When Hf(CpH)Cp adsorbed on Hf/N-terminated HfN(100) is calculated with rev-vdW-DF2, the net charge of the adsorbed species by Bader analysis is -0.43 e, the work function change upon adsorption at one adsorbate per 1.54 nm² is 0.28 eV and the highest unscaled harmonic adsorbate frequency ω_max is 3155 cm⁻¹.
When Ta_Ru substitutional defect in amorphous Ru80P20 (unweighted average over sites) is calculated with DFT-r2SCAN (remark: this method missed its lab check; a learned potential made the glass; sites were chosen for an easy hop of the host's atom), the vacancy-assisted diffusion activation energy measured from the Ru self-diffusion value (difference of migration barriers, less the binding to the vacancy) is -0.56 eV.